Simulation summary

Q: What does DD-PBE0 on HSE06 geometries give for the N self-interstitial (Nᵢ) in wurtzite gallium(III) nitride (charge +1, spin 1, about Cs symmetry, nucleus: Ga with 4 N at 1.90 to 1.96 Å, 1.96 Å from the atom with the most spin) (remark: the isotropic part lacks core polarization)?
A: The A_iso(⁶⁹Ga) is 53.0 MHz and the dipolar hyperfine coupling T(⁶⁹Ga) (A∥ = A_iso + 2T) is 11.8 MHz.